Computed values

We ran an optimally tuned hybrid (PBE-based) on BONH2 [Pna21] and found that its excess of the minimum direct energy gap over Eg as predicted by the optimally tuned hybrid is 0.00 eV, its optimally tuned short-range exact-exchange fraction is 34.5 % and its WF spread Ω for the orbital used to tune the hybrid is 0.84 Å². We ran an optimally tuned hybrid (PBE-based, with a spin-orbit correction) on orthorhombic Al2CdSiN4 [No. 31] and found that its excess of the minimum direct energy gap over Eg as predicted by the optimally tuned hybrid is 0.27 eV. We ran an optimally tuned hybrid (PBE-based, with a spin-orbit correction) on La2O2Te [I4/mmm] and found that its excess of the minimum direct energy gap over Eg as predicted by the optimally tuned hybrid is 0.17 eV. When luzonite-type In0.25Ga0.75N is calculated with an optimally tuned hybrid (PBE-based, with a spin-orbit correction), the excess of the minimum direct energy gap over Eg as predicted by the optimally tuned hybrid is 0.00 eV. We ran an optimally tuned hybrid (PBE-based, with a spin-orbit correction) on tetragonal Hg2GeSe4 [No. 82] and found that its excess of the minimum direct energy gap over Eg as predicted by the optimally tuned hybrid is 0.00 eV. When hexagonal ordered Ga0.5Al0.5SiAs [No. 186] is calculated with an optimally tuned hybrid (PBE-based, with a spin-orbit correction), the excess of the minimum direct energy gap over Eg as predicted by the optimally tuned hybrid is 0.15 eV. We ran an optimally tuned hybrid (PBE-based, with a spin-orbit correction) on triclinic ordered LaGa1.5Al0.5N3 [No. 1] and found that its excess of the minimum direct energy gap over Eg as predicted by the optimally tuned hybrid is 0.31 eV. When alpha-V2O5 [Pmmn] is calculated with an optimally tuned hybrid (PBE-based), the excess of the minimum direct energy gap over Eg as predicted by the optimally tuned hybrid is 0.36 eV, the optimally tuned short-range exact-exchange fraction is 19.0 % and the WF spread Ω for the orbital used to tune the hybrid is 1.07 Å².